r2SCAN predicts that Ga₅N₃As₂ [#160] (remark: without LO-TO splitting) has a highest phonon wavenumber at q = 0 (without LO–TO splitting) of 644 1/cm. PBEsol predicts that CaPdSiN [#129] has a B_0 of 120 GPa. r2SCAN predicts that YTlSe₂ [#194] ((0001) in-plane biaxial strain of +2%, no out-of-plane cell relaxation) has a lowest q = 0 optical phonon frequency ν_opt (minus sign if imaginary) of 30.37 1/cm, a ⟨ε_∞⟩ of 6.981, a long-wavelength refractive index n_∞ averaged over polarisation directions of 2.642 and a double refraction (n_e − n_o) of 0.113. PBEsol predicts that Zn₂ScGa₃O₈ [#166] has a theoretical minimum vertical band gap of 2.625 eV. r2SCAN predicts that ZrHfRu₂ [#123] has an E_form of -0.80 eV per atom. HSE06 gives lead thiosilicate (Pb₂SiS₄) [#40] a theoretical density of 5.382 g cm⁻³, a mean NN distance of 2.340 Å, a unit-cell parameter a of 9.724 Å, a lattice parameter b of 9.981 Å, a lattice parameter c of 7.258 Å and an average distance from the Pb site to its first coordination shell of 3.017 Å. When Pb2SiS4 (monoclinic, P21/c) is measured, the density is 5.44 g/cm³ (directly measured density). r2SCAN predicts that InAl₃P₂Sb₂ [#8] (+2.25% shear deformation between [010] and [001]) (remark: without LO-TO splitting) has a highest phonon wavenumber at q = 0 (without LO–TO splitting) of 390 1/cm. PBEsol+U predicts that PrAuSn [#186] (fixed PrAuGe cell) (remark: doubtful: the run may have ended in a false, metastable or unconverged electronic or spin state) has a net magnetization of 0.75 μ_B/atom. evGW0@r²SCAN gives wurtzite zinc monoselenide [#186] (-1% equibiaxial strain in (11-20)) a theoretical minimum vertical band gap of 2.874 eV. Measurements on unstrained ZnSe (wurtzite, P63mc) find a band gap of 2.8 eV. WC gives Ta2WMoN4 [Pmm2] a theoretical energy band gap of 0.00 eV. PBEsol predicts that LiYRhSb [#216] has a lowest q = 0 optical phonon frequency ν_opt (minus sign if imaginary) of 137.8 1/cm, a Tr(κ_L)/3 at 300 K of 6.694 W/m·K, an isotopically pure lattice thermal conductivity κ_pure at 300 K, averaged over x, y and z of 6.748 W/m·K and a double refraction (n_e − n_o) of 0.000. r²SCAN+D3(BJ) predicts that VSnS2Se2 [P-3m1] has an E_form of -0.68 eV per atom. PBEsol predicts that Na₂LiSb [#194] (remark: without LO-TO splitting) has a highest phonon wavenumber at q = 0 (without LO–TO splitting) of 319 1/cm. r2SCAN predicts that TiPtSi [F-43m] (+1% biaxial strain in the (001) plane) has a cell volume per atom of 17.0 Å³/atom. SCAN+rVV10 predicts that AgBiS [#62] (fixed AgSbS cell) has an electronic density of states near the Fermi level (within about 0.4 eV) of 0.097 states/eV per atom. PBEsol+U predicts that BaVSbO₆ [#149] has a hole effective mass m_h* harmonically averaged over directions of 1.881 m0. r²SCAN-L predicts that NbCoCuAl [#216] has an E_form of -0.27 eV per atom. HISS predicts that MgMn₃SeTe₃ [#5] (fixed MgMn₃STe₃ cell) (remark: doubtful) has a net magnetization of 0.00 μ_B/atom. PBEsol predicts that MgScCu2 [Fm-3m] has a B_0 of 89 GPa. r2SCAN predicts that TiIn₃ [#139] has a lowest q = 0 optical phonon frequency ν_opt (minus sign if imaginary) of 82.00 1/cm. r2SCAN predicts that Sc₃AlN₄ [#12] (-0.75% equibiaxial strain in (001)) has a ΔE vs. the undeformed cell of 1.959 meV per atom and a ⟨σ_∥⟩ (tension positive) of -3.675 GPa. r²SCAN+SOC predicts that CaSc2In3 [P4/mmm] has a cell volume per atom of 24.2 Å³/atom. r2SCAN gives AgBiOTe [#129] a unit-cell parameter a of 4.094 Å, a lattice parameter c of 10.14 Å, a theoretical density of 9.000 g cm⁻³ and a mean NN distance of 2.635 Å. r2SCAN gives TaRh₂Ga [#139] a theoretical energy band gap of 0.00 eV. r2SCAN predicts that Nb₃V₂Cr [#65] ((001) in-plane biaxial strain of +3.6%, no out-of-plane cell relaxation) has a lowest q = 0 optical phonon frequency ν_opt (minus sign if imaginary) of 110.4 1/cm. DD-RSH-CAM predicts that MgZnSe₂ [#115] (+1.5% equibiaxial strain in (001)) has a theoretical energy band gap of 3.30 eV. PBEsol predicts that diindium sulfide (In₂S) [#63] (remark: without LO-TO splitting) has a highest phonon wavenumber at q = 0 (without LO–TO splitting) of 160 1/cm. HSE12 gives ScPtNi2 [P4/mmm] (at 10 GPa) an electronic density of states near the Fermi level (within about 0.2 eV) of 0.254 states/eV per atom, a spin polarization near E_F of -25.17 % and a largest single-site spin moment (m_max) of 0.748 μB. SCAN predicts that SrIr₂As₂ [#139] has an E_form of -0.72 eV per atom. r2SCAN gives Pb₂SbBr [#166] a lowest q = 0 optical phonon frequency ν_opt (minus sign if imaginary) of 46.23 1/cm. r2SCAN gives PbBi₂SnO₆ [#146] a cell volume per atom of 15.7 Å³/atom. PBEsol gives CsKS [#216] an isotropic Poisson ratio (VRH) of 0.356, a longitudinal wave speed c_L in a polycrystal of 2.916 km s⁻¹, a transverse sound velocity v_t of the polycrystalline aggregate of 1.380 km s⁻¹ and an elastic Debye temperature θ_D of 137.0 K.